[DFT (LDA)] SnZnO2 (001) [P-1, No. 2], film thickness 13.3 Å: conduction band minimum below the vacuum level = 4.1 eV
[DFT-r2SCAN] MoCo3Al2 (101) [P4/mmm, No. 123], film thickness 10.5 Å: electron work function = 4.1 eV
[MACE-MPA-0 (machine-learned potential)] CsIBr2 (11-20) [R-3m, No. 166], film thickness 9.6 Å: surface energy γ = 0.1 J m⁻²
[DFT (LDA)] WMoS3Se [C2/m, No. 12], two-dimensional (2D) nanosheet, 1-layer slab (remark: doubtful): ionization energy = 5.8 eV
[DFT-r2SCAN] Ta2NbAl2 (101) [P4/mbm, No. 127], film thickness 12.4 Å: surface energy γ = 2.6 J m⁻²
[DFT-PBEsol] MgNi4O8 [R-3m, No. 166], neutral vacant Ni site (VNi) (site 2 of 2), 26-atom supercell (remark: doubtful: the moment doesn't fit the electron count, so bands are partly filled on this k-mesh): net μ_spin per cell = 3.274 Bohr magnetons, largest on-site spin moment = 1.253 Bohr magnetons
[DFT-r2SCAN] Pb3O4 [Pbam, No. 55], Fe dopant on a Pb site (FePb) (site 2 of 2), 1 out of 12: energy of substitution = 0.5 eV
[DFT-PBEsol] 4H-BaCrO3 [P63/mmc, No. 194] (remark: not the ground state): DOS within ~0.4 eV of EF = 0.441 states/eV per atom, spin polarisation of the electronic states near the Fermi level = 88.66 %, largest on-site spin moment = 1.677 Bohr magnetons
[DFT-r2SCAN] ThNCl (101) [P4/nmm, No. 129], film thickness 10.5 Å (remark: doubtful: the cell's symmetry or starting geometry may have kept it from a lower structure): surface energy γ = 1.1 J m⁻²
[DFT (LDA)] B2 NiAl [Pm-3m]: DOS within ~0.4 eV of EF = 0.418 states/eV per atom
[DFT-HSE06] Ti8AlSb2 [C2/m, No. 12]: calculated VBM–CBM gap = 0.0 eV
[DFT-HSE06] FeAsO4 (100) [Pmn21, No. 31], film thickness 11.6 Å (remark: not the ground state): largest on-site spin moment = 4.264 Bohr magnetons
[DFT-HSE06] MgRuNiGa [F-43m], neutral Mg-on-Ga antisite, 32-atom cell: DOS within ~0.4 eV of EF = 0.322 states/eV per atom
[rVV10] Pt5SSe9 [P3m1, No. 156], neutral interstitial Se (Se(i)), 45-atom supercell (remark: doubtful): DOS within ~0.4 eV of EF = 0.268 states/eV per atom
[DFT-HSE06] Pd5Au4Bi [P4/mmm]: calculated VBM–CBM gap = 0.0 eV
[DFT-r2SCAN] Sc2MoO6 [P42/mnm, No. 136], neutral vacant Mo site (VMo), 36-atom simulation cell, with respect to the elemental phases: E_form = 14.1 eV
[PET-OMat-S (machine-learned potential)] TiIrCuAl [F-43m, No. 216], Pt dopant on an Ir site (PtIr), 1 out of 8: energy of substitution = -0.3 eV
[r2SCAN+rVV10] NiPS (100) [Pca21, No. 29], film thickness 10.9 Å: DOS within ~0.2 eV of EF = 0.426 states/eV per atom
[DFT-HSE06] Ta (311) [Im-3m, No. 229], film thickness 5.4 Å: DOS within ~0.2 eV of EF = 0.804 states/eV per atom
[r2SCAN+SOC] InAl3B4As8 [Cm]: DOS within ~0.4 eV of EF = 0.056 states/eV per atom
[DFT-r2SCAN] MgZr3Pt2PdIn2 [Cm, No. 8]: DOS within ~0.4 eV of EF = 0.446 states/eV per atom
[LAK] tetragonal Pt3Al [P4/mbm, No. 127]: DOS within ~0.4 eV of EF = 0.505 states/eV per atom
[DFT-PBEsol] Sc4RuCu2Ga [R-3m, No. 166]: calculated VBM–CBM gap = 0.0 eV
[DFT-HSE06] MnZn2WO6 [R3, No. 146], Ag dopant on a Mn site (AgMn), 1 out of 4 (remark: not the ground state; doubtful: it includes the strain energy of another functional's geometry): energy of substitution = 5.1 eV